{"compound": "SnSi3GeC3", "space_group": "Cm", "method": "GGA-PBE", "remark": "doubtful: it includes the strain energy of another functional's geometry", "enthalpy of mixing ΔH_mix from the Cm end members SnSi3Ge4 and SnSi3C4 [meV atom⁻¹]": -173.1}